The (100) surface of CoTi2S4 [C2/m] (11.0 Å film) was studied in HSE06, where its density of states within about 0.2 eV of the Fermi level equals 0.210 states/eV per atom, its spin polarisation near the Fermi level equals 40.03 % and its largest spin moment on one atom equals 1.436 μB.
Within r2SCAN+SOC, a Ti₂NbCN₂(110) slab [I4mm] (d_slab = 6.4 Å) (remark: doubtful) is found to have a density of states within about 0.2 eV of the Fermi level of 0.382 states/eV per atom.
a NbNi₂(001) slab [I4/mmm] (d_slab = 7.8 Å) was studied in r2SCAN+rVV10, where its density of states within about 0.2 eV of the Fermi level equals 0.966 states/eV per atom.
Within rMS-RPBEl, Zr₂Ti₂CrN₅ [I4/mmm] is found to have a density of states within about 0.2 eV of the Fermi level of 0.386 states/eV per atom, a spin polarisation near the Fermi level of -0.28 % and a largest spin moment on one atom of 2.742 μB.
Mo₅Ag [P2/m] was studied in r2SCAN, where its density of states within about 0.2 eV of the Fermi level equals 0.574 states/eV per atom.
Within r2SCAN+SOC, SrMg2PtIn [I4mm] is found to have a density of states within about 0.2 eV of the Fermi level of 0.501 states/eV per atom.
a Sr₂PdCuAs₂(112̄0) slab [P6̄m2] (d_slab = 6.3 Å) was studied in LDA, where its density of states within about 0.2 eV of the Fermi level equals 0.749 states/eV per atom.
Within r2SCAN, a LaPtAuAl₅(100) slab [Imm2] (d_slab = 8.3 Å) (remark: doubtful) is found to have a density of states within about 0.2 eV of the Fermi level of 0.395 states/eV per atom.
Within r2SCAN+D3(BJ)-ATM, an ordered Sr₂.₅Ca₀.₅Zn₂(110) slab [P4/mmm] (d_slab = 10.9 Å) is found to have a density of states within about 0.2 eV of the Fermi level of 0.951 states/eV per atom.
Within r2SCAN, a Ti₂RuNi₂Al₅(110) slab [P4/mmm] (d_slab = 6.2 Å) is found to have a density of states within about 0.2 eV of the Fermi level of 0.706 states/eV per atom.
a HfNbTi₂C₄(010) slab [Cm] (d_slab = 4.7 Å) was studied in r2SCAN, where its density of states within about 0.2 eV of the Fermi level equals 0.425 states/eV per atom.
a La₃Au₂As₄(110) slab [C2/m] (d_slab = 7.9 Å) was studied in vdW-DF3-opt2, where its density of states within about 0.2 eV of the Fermi level equals 0.410 states/eV per atom.